Computed values

[hybrid DFT (HSE06)] monoclinic yttrium pentaphosphide in P2_1/m: cell parameter a = 4.944 Å, b-axis length = 9.372 Å, length of lattice vector c = 5.335 Å, density = 3.349 g/cm3, average distance from each atom to its closest neighbor = 2.289 Å, β angle of the conventional unit cell = 102.0 deg
[DFT (r2SCAN)] NaCoRhF6 in P312: maximum local spin moment = 2.758 μ_B, median energy of optical transitions = 8.137 eV
[DFT (LDA)] tetragonal MnFe5Ga4 in P4/mmm, +2.25% shear deformation between [100] and [001]: net spin moment = 0.4 μ_B/atom
[DD-RSH-CAM] monoclinic C7H10O5 in P2_1: calculated min. direct gap = 9.873 eV
[BEEF-vdW] rhombohedral caesium cyanide in R3m: hole conductivity effective mass (directional harmonic mean) = 2.490 mₑ
[r2SCAN+D3(BJ)] 21H-carborundum, under biaxial strain of +1% in the (0001) plane: energy relative to the unstrained structure = 3.958 meV atom⁻¹, ⟨σ∥⟩ (tension positive) = 6.078 GPa
[hybrid DFT (HSE06)] trigonal Zr27O49 in P3m1, under biaxial strain of -0.8% in the (11-20) plane: calculated VBM–CBM gap = 0.5 eV
[DFT (r2SCAN)] Au3Ge in Pm-3m (remark: without LO-TO splitting): top zone-centre optical mode = 117 cm^-1
[hybrid DFT (HSE06)] Ni2Pd2In5Bi in P3m1: formation enthalpy = -0.4 eV atom⁻¹
[r2SCAN+D3(BJ)] monoclinic C7H5BrS2 in P2_1: hole conductivity effective mass (directional harmonic mean) = 2.516 mₑ
[PBEsol+D3(BJ)] tetragonal NaGaGeO4 in I-4 (remark: doubtful: it relaxed to a cell whose proportions differ from the given one's by over 8%): bulk modulus = 46 GPa
[hybrid DFT (HSE06)] tetragonal magnesium germanium diphosphide in I-42d, at p = 4.5 GPa: calculated VBM–CBM gap = 1.9 eV [experiment: MgGeP2 (sphalerite, F-43m) at ambient pressure: band gap 2.0 eV]
[BEEF-vdW] monoclinic V3Te4 in C2/m (remark: doubtful: it includes the strain energy of another functional's geometry): formation enthalpy = -0.2 eV atom⁻¹
[HLE17] orthorhombic CdZn4S3Te2 in Imm2: calculated min. direct gap = 1.592 eV
[DFT (r2SCAN)] tetragonal MgMnSe2 in P-4m2: net spin moment = 1.2 μ_B/atom
[DFT (PBEsol)] Ag2GaAsSe4 in I-4: mean atomic volume = 26 Å3/atom
[DFT (r2SCAN)] orthorhombic PbTi2SnO6 in Amm2, -0.5% [100] uniaxial strain: hole conductivity effective mass (directional harmonic mean) = 0.604 mₑ, energy relative to the unstrained structure = 0.101 meV atom⁻¹, σ_uniaxial (tensile > 0) = -0.612 GPa
[DFT (r2SCAN)] monoclinic Y3In4Al2 in C2/m: formation enthalpy = -0.5 eV atom⁻¹
[HSEsol+SOC] hexagonal Fr2ZnCdAs2 in P-6m2, +1.5% biaxial strain in (0001), no Poisson relaxation (remark: doubtful: the gap is so narrow that the bands may be crossed or inverted): calculated min. direct gap = 0.020 eV
[DFT (PBEsol)] SrTlO6I in P312: conduction-band effective mass = 0.42 mₑ
[DFT (PBEsol)] tetragonal Cs2TeO2F4 in I4/mmm, at p = 2 GPa (remark: doubtful: two programs disagree under PBEsol): mean atomic volume = 19 Å3/atom
[mBEEF] orthorhombic ScPt2Ga in Cmcm: density of states within about 0.2 eV of the Fermi energy = 0.443 states/eV per atom
[DFT (r2SCAN)] trigonal Al9Tl3N2 in P-3m1: density of states within about 0.4 eV of the Fermi energy = 0.331 states/eV per atom
[DFT (r2SCAN)] orthorhombic Pb2SnSeTe2 in Immm: conduction-band effective mass = 0.14 mₑ